Simulation summary

According to r²SCAN+rVV10, a C atom (in C8H20HfO4; bonded to 3 H and C; C-C 1.51 Å) of reacted Hf(OEt)4 (split into C6H15HfO3 (on O) and C2H5O (on Si)) on a-SiO2 with OH coverage of 4.1 nm⁻² (coverage 0.34 per nm²) (remark: one small patch, and a learned potential made the glass; the surface is metastable, as it has a lower form; other products may be lower) has a bond length C-H of 1.09 Å and a height above the adsorbate-free surface's top heavy atom of 1.2 Å.
At the r²SCAN+rVV10 level, a C atom (in C2H5; bonded to 2 H and C, and to 3 Co of the surface) of reacted GaEt3 (split into C4H10Ga (on Co) and C2H5 (on Co)) on adsorbate-free Co(0001) (coverage 1.19 per nm²) (remark: other products may be lower) shows a bond length C-H of 1.12 Å, a bond length C-C of 1.54 Å, a shortest bond length C-Co (to the surface) of 2.17 Å, a longest bond length C-Co (to the surface) of 2.20 Å and a height above the adsorbate-free surface's top heavy atom of 1.7 Å.
According to r²SCAN+rVV10, a C atom (in C5HF6O2; bonded to H and 2 C) of reacted hexafluoroacetylacetone (enol) (split into C5HF6O2 (on Hf) and H (on O)) on a-HfO2 with OH coverage of 6.7 nm⁻² (coverage 0.84 per nm²) (remark: one small patch, and a learned potential made the glass; other products may be lower) has a bond length C-H of 1.08 Å, a shortest bond length C-C of 1.38 Å, a longest bond length C-C of 1.41 Å and a height above the adsorbate-free surface's top heavy atom of 0.1 Å.
At the r²SCAN+rVV10 level, a C atom (bonded to 3 H and C) of intact adsorbed MeCHO on Mo(110)-(2×1)-O (θ = 1/2, 3-fold hollow sites) (coverage 0.89 per nm²) shows a bond length C-H of 1.09 Å, a bond length C-C of 1.51 Å and a height above the adsorbate-free surface's top heavy atom of 2.1 Å.
According to r²SCAN+rVV10, a C atom (bonded to H, O and 2 C; one of 4 alike) of intact adsorbed Hf(OiPr)4 on hydroxylated α-Al2O3(0001), with 15.3 bridging OH per nm² (coverage 0.73 per nm²) has a bond length C-H of 1.10 Å, a bond length C-O of 1.42 Å, a bond length C-C of 1.52 Å and a height above the adsorbate-free surface's top heavy atom of 3.0 Å.
According to r²SCAN+rVV10, a C atom (in C2H5S; bonded to 2 H, C and S) of the adsorbed product of the step EtSH → SEt* + H* (EtSH dissociates at a bond to H) on bare Ru(0001) (coverage 0.99 per nm²) (remark: the product may have lower forms) has a bond length C-H of 1.09 Å, a bond length C-C of 1.51 Å, a bond length C-S of 1.84 Å and a height above the adsorbate-free surface's top heavy atom of 3.5 Å.
According to r²SCAN+rVV10, a C atom (in C4H4S; bonded to H and 2 C, and to Ru of the surface) of reacted thiophene (rearranged) on clean (110)-oriented RuAl surface (coverage 1.00 per nm²) (remark: other products may be lower) has a bond length C-H of 1.09 Å, a bond length C-C of 1.44 Å, a bond length C-Ru (to the surface) of 2.14 Å and a height above the adsorbate-free surface's top heavy atom of 2.2 Å.
At the r²SCAN+rVV10 level, a C atom (bonded to H, N and 2 C; C-N 1.46 Å, C-C 1.52 to 1.53 Å) of gaseous N,N'-diisopropylacetamidine (HiPr-amd) (isolated molecule) shows a bond length C-H of 1.09 Å.